When a Ca$_5$Ag$_4$Zn(101) slab (P4/mmm, tetragonal) (3.6 Å film) is calculated with BEEF-vdW, the density of states within about 0.2 eV of the Fermi level is 0.687 states/eV per atom. When a CaCuBi(110) slab (F$\bar{4}$3m, cubic) (11.6 Å film) is calculated with PBEsol+D3(BJ), the density of states within about 0.2 eV of the Fermi level is 0.107 states/eV per atom.